RhCo8S8 (space group I4/mmm), Zn substituting for Co, 1 in 16; HSE06 (remark: doubtful: the cell isn't fully relaxed); substitutional energy: -0.2 eV
Co5Pt7 (space group Cm, No. 8), Ni substitutional on Co (NiCo) (site 4 of 5), substitution level 1/15; PBEsol; substitutional energy: 0.0 eV
Ge7S3Se2Te2 (space group P1, No. 1), I substitutional on Te (ITe) (site 2 of 2), substitution level 1/4; PBEsol; substitutional energy: 0.5 eV
Al8C3N4 (space group R-3m, No. 166), Sb substitutional on Al (SbAl) (next to 3 C), substitution level 1/24; r2SCAN+SOC (remark: doubtful: it includes the strain energy of another functional's geometry); substitutional energy: 4.3 eV
Ta4W5 (space group I4/mmm, No. 139), Nb substitutional on W (NbW) (next to 8 W), substitution level 1/15; r²SCAN; substitutional energy: 0.1 eV
V4GaC2 (space group Cmcm, No. 63), In substitutional on Ga (In_{Ga}), substitution level 1/6; HSE06 (remark: doubtful: it includes the strain energy of another functional's geometry); substitutional energy: 1.8 eV
Sn3Ge4SeTe6 (space group R3m, No. 160), P substitutional on Se (PSe), substitution level 1/4; HSE06 (remark: doubtful: it includes the strain energy of another functional's geometry); substitutional energy: 1.1 eV
MgY2Rh4P3 (space group C222, No. 21), Hf substitutional on Y (HfY), substitution level 1/6; HSE06; substitutional energy: 1.0 eV
L12 MnNi3, Pb substitutional on Mn (PbMn), substitution level 1/8; r²SCAN (remark: doubtful); substitutional energy: 2.0 eV
CaCuSn (space group Pnma, No. 62), As substitutional on Sn (AsSn), substitution level 1/8; r²SCAN; substitutional energy: -0.9 eV
Ti2Sn (space group P63/mmc), Si substituting for Ti (11-fold site), 1 in 24; r2SCAN+SOC (remark: doubtful: it includes the strain energy of another functional's geometry); substitutional energy: 1.7 eV
Ge3Se2Te (space group P2_1/m, No. 11), S substitutional on Te (STe), substitution level 1/8; PBEsol; substitutional energy: -0.3 eV